r2SCAN run on LaRh2AsP in No. 129 finished: mean Bader charge (La) = 1.59 e, mean Bader charge (Rh) = -0.41 e, mean Bader charge (As) = -0.41 e, mean Bader charge (P) = -0.37 e
r2SCAN run on KLiN2H4S2O6 in P21 finished: mean Bader charge (K) = 0.90 e, mean Bader charge (Li) = 0.91 e, mean Bader charge (N) = -1.39 e, mean Bader charge (H) = 0.46 e, mean Bader charge (S) = 3.91 e, mean Bader charge (O) = -1.45 e
r2SCAN run on HfTiRuRh in No. 99 finished: mean Bader charge (Hf) = 1.57 e, mean Bader charge (Ti) = 1.46 e, mean Bader charge (Ru) = -1.51 e, mean Bader charge (Rh) = -1.51 e
r2SCAN+rVV10 run on C14H14I2N2O2Pt in P21/c finished: mean Bader charge (N) = -1.28 e, mean Bader charge (H) = 0.09 e, mean Bader charge (Pt) = 0.42 e, mean Bader charge (C) = 0.28 e, mean Bader charge (O) = -1.19 e, mean Bader charge (I) = -0.34 e
r2SCAN run on Li2TiSiO5 in No. 129 finished: mean Bader charge (Li) = 0.91 e, mean Bader charge (Ti) = 2.30 e, mean Bader charge (Si) = 3.32 e, mean Bader charge (O) = -1.49 e
r2SCAN+rVV10 run on SbS24I3 in R3m finished: mean Bader charge (Sb) = 0.99 e, mean Bader charge (S) = 0.00 e, mean Bader charge (I) = -0.31 e
r2SCAN run on Cs2CaPuO6 in No. 225 finished: mean Bader charge (Cs) = 0.85 e, mean Bader charge (Ca) = 1.65 e, mean Bader charge (Pu) = 2.80 e, mean Bader charge (O) = -1.03 e
r2SCAN run on Ca4AuGe3 in Pmm2 finished: mean Bader charge (Ca) = 1.37 e, mean Bader charge (Au) = -1.62 e, mean Bader charge (Ge) = -1.29 e
r2SCAN run on Mg2Ir2B in No. 65 finished: mean Bader charge (Mg) = 1.61 e, mean Bader charge (Ir) = -1.58 e, mean Bader charge (B) = -0.06 e
r2SCAN run on PuWB4 in Pbam finished: mean Bader charge (Pu) = 1.49 e, mean Bader charge (W) = 0.85 e, mean Bader charge (B) = -0.59 e
r2SCAN run on SrRh2Ga2 in No. 139 finished: mean Bader charge (Sr) = 1.42 e, mean Bader charge (Rh) = -0.80 e, mean Bader charge (Ga) = 0.09 e
r2SCAN run on AgIn(SeO3)2 in Pnma finished: mean Bader charge (Ag) = 0.74 e, mean Bader charge (In) = 2.07 e, mean Bader charge (Se) = 2.07 e, mean Bader charge (O) = -1.16 e
r2SCAN run on LaNi4Sn in No. 65 finished: mean Bader charge (La) = 1.43 e, mean Bader charge (Ni) = -0.35 e, mean Bader charge (Sn) = -0.01 e
r2SCAN run on KAuZrS3 in No. 11 finished: mean Bader charge (K) = 0.84 e, mean Bader charge (Au) = 0.05 e, mean Bader charge (Zr) = 2.20 e, mean Bader charge (S) = -1.03 e
r2SCAN run on ordered Hf0.5Zr0.5Ir3 in No. 123 finished: mean Bader charge (Hf) = 1.90 e, mean Bader charge (Zr) = 1.85 e, mean Bader charge (Ir) = -0.63 e
r2SCAN run on Ho2O2S in No. 164 finished: mean Bader charge (Ho) = 2.11 e, mean Bader charge (O) = -1.41 e, mean Bader charge (S) = -1.40 e
r2SCAN run on Pt4AlSi in No. 123 finished: mean Bader charge (Pt) = -0.97 e, mean Bader charge (Al) = 2.27 e, mean Bader charge (Si) = 1.62 e
r2SCAN run on Zr3NbCo8 in No. 160 finished: mean Bader charge (Zr) = 1.43 e, mean Bader charge (Nb) = 0.79 e, mean Bader charge (Co) = -0.63 e
r2SCAN run on YNiAl in No. 57 finished: mean Bader charge (Y) = 1.52 e, mean Bader charge (Ni) = -2.17 e, mean Bader charge (Al) = 0.65 e
r2SCAN run on Cs2ZnPb in No. 63 finished: mean Bader charge (Cs) = 0.66 e, mean Bader charge (Zn) = -0.23 e, mean Bader charge (Pb) = -1.10 e
r2SCAN run on SrPt4Si4 in I422 finished: mean Bader charge (Sr) = 1.49 e, mean Bader charge (Pt) = -1.56 e, mean Bader charge (Si) = 1.19 e
r2SCAN+rVV10 run on PdCr3Te8 in No. 166 finished: mean Bader charge (Pd) = -0.13 e, mean Bader charge (Cr) = 0.94 e, mean Bader charge (Te) = -0.34 e
r2SCAN run on MgZr2Cu6 in No. 191 finished: mean Bader charge (Mg) = 1.57 e, mean Bader charge (Zr) = 1.30 e, mean Bader charge (Cu) = -0.70 e
r2SCAN+rVV10 run on BaAl2As2 in No. 14 finished: mean Bader charge (Ba) = 1.37 e, mean Bader charge (Al) = 1.36 e, mean Bader charge (As) = -2.04 e